{"compound": "hexagonal SiC", "space_group": "P6₃mc", "system": "recoil event initiated on the silicon sublattice, 4H polytype, PKA on one of the inequivalent sites with 4 C nearest neighbors, 192-atom supercell at 0 K, recoil along [-0.2 -0.8 1 0.35], 54° from the direction to a bonded neighbor, impact parameter 0.7 Å with the Si atom 4.3 Å ahead, single trajectory at a PKA energy of 67.5 eV", "method": "r²SCAN molecular dynamics", "time of maximum E_pot [fs]": 63.4, "displacement of the primary knock-on atom from its lattice site at maximum potential energy [Å]": 3.50, "minimum C–C pair separation r_min attained in the simulation box [Å]": 1.27, "shortest C-Si interatomic distance in the supercell during the trajectory [Å]": 1.29, "minimum Si–Si pair separation r_min attained in the simulation box [Å]": 1.41}
{"compound": "cubic ordered Si₀.₅Ge₀.₅", "space_group": "F4̄3m", "system": "recoil event initiated on the silicon sublattice, E_recoil = 22.6 eV, single run, T = 0 K, N = 144 atoms, CN = 4 (Ge), PKA direction [1 1 0.17], 28° off the PKA→Ge bond vector, impact parameter b = 0.5 Å to Si 3.9 Å ahead", "method": "r²SCAN molecular dynamics", "time of maximum E_pot [fs]": 143.2, "displacement of the primary knock-on atom from its lattice site at maximum potential energy [Å]": 4.78, "minimum Ge–Ge pair separation r_min attained in the simulation box [Å]": 2.15, "shortest Ge-Si interatomic distance in the supercell during the trajectory [Å]": 1.62, "minimum Si–Si pair separation r_min attained in the simulation box [Å]": 2.06}
{"compound": "cubic Ge", "space_group": "Fd3̄m", "system": "recoil event initiated on the germanium sublattice, E_PKA = 14.3 eV, one run, T = 0 K, 144 atoms, CN = 4 (Ge), initial velocity along [-1 -0.32 -0.49], 54° off the PKA→bonded neighbor vector, impact parameter b = 0.6 Å to Ge 4.7 Å ahead", "method": "r²SCAN molecular dynamics", "time of maximum E_pot [fs]": 148.5, "displacement of the primary knock-on atom from its lattice site at maximum potential energy [Å]": 3.93, "minimum Ge–Ge pair separation r_min attained in the simulation box [Å]": 2.06}
{"compound": "AlN", "space_group": "P63mc", "system": "recoiling Al atom, wurtzite structure, bonded to 4 N, 192-atom cell at 0 K, kicked about 3° off [11-20], 33° from pointing at a bonded neighbour, on a line that passes 0.2 Å from the Al atom 3.1 Å ahead, one trajectory after a recoil of 61.6 eV", "method": "r²SCAN molecular dynamics", "time of maximum E_pot [fs]": 65.4, "displacement of the primary knock-on atom from its lattice site at maximum potential energy [Å]": 2.35, "minimum Al–Al pair separation r_min attained in the simulation box [Å]": 1.39, "shortest Al-N interatomic distance in the supercell during the trajectory [Å]": 1.27, "minimum N–N pair separation r_min attained in the simulation box [Å]": 1.37}